Simulation summary

the rhombohedral ZrCo3B2 (10-11) surface [R-3m, No. 166] (half a layer of Co termination above 2 B) was studied in r2SCAN meta-GGA, where its outward relaxation of surface Co atoms relative to the slab center equals -0.26 Å.